First-principles data

* α-cristobalite SiO$_{2}$(101) with a single-silanol surface concentration of 4.9 × 10¹⁴ cm⁻², reaction La-O-H* + Ti(OMe)4 → La-O-Ti(OMe)3* + MeOH (next cycle's ligand exchange; following O-H* + LaCp3 → O-La(C5H5)2* + CpH and then O-La(C5H5)2* + H2O → O-La(C5H5)(OH)* + CpH and then O-La(C5H5)(OH)* + H2O → O-La(OH)2* + CpH; the grafted La is bonded to two O and two OH of the surface), cell area 1.63 nm²: HSE06-D3(BJ)//r²SCAN+rVV10 (remark: the starting surface has a lower form) calculated thin-slab E$_{g}$ including surface states prior to reaction 6.73 eV, vacuum-referenced highest occupied level of the unreacted slab -7.96 eV, E$_{LUMO}$ of the slab vs. vacuum (before the step) -1.23 eV, calculated transition-state bandgap of the thin slab with surface states included 5.83 eV, calculated thin-slab E$_{g}$ including surface states after reaction and desorption of any gaseous byproduct 6.26 eV, E$_{HOMO}$ − E$_{vac}$ of the slab after the reaction step with any gaseous product removed -7.47 eV